1. As$_3$Ga$_5$InP$_3$ (P31m): GGA-PBE bulk modulus B 65 GPa
2. GeO$_8$Si$_3$ (P2/m): SevenNet-l3i5+D3(BJ) (machine-learned potential) bulk modulus B 270 GPa
3. Bi8Te3Se3 (C2/m): PET-OMAD-S+D3(BJ) (machine-learned potential) bulk modulus B 48 GPa
4. beta-tin nitride: PET-OMat-S+D3(BJ) (machine-learned potential) bulk modulus B 113 GPa; vs observed: Sn3N4 (γ, spinel, Fd-3m): bulk modulus = 149 GPa (equation of state)